Simulation summary

Formula, System, Theory, Remark, Result
"O vacancy near the SiO2/Si0.75Ge0.25(110) interface, Si0.75Ge0.25 coherently strained to Si", "2.6 Å into the amorphous SiO2 from interface 2, at a site bonded to 2 Si", r²SCAN, one site in one model; one charge is only metastable; its rebonding leaves an atom further out short of a bond; the same calculation in HSE06 missed its lab check, thermodynamic charge transition level ε(+2/0) referenced to the Si0.75Ge0.25 valence band maximum -0.78 eV
B on Si's site with added H near the interface of pseudomorphic Si0.75Ge0.25 on Si(001), 3.4 Å into the Si from interface 1, TASK, one site in one model; one charge is only metastable; the passivant doesn't stay bonded at the defect; the same calculation in HSE06 missed its lab check, thermodynamic charge transition level ε(0/-1) referenced to the Si0.75Ge0.25 valence band maximum 1.68 eV; thermodynamic charge transition level ε(0/-2) referenced to the Si0.75Ge0.25 valence band maximum 1.02 eV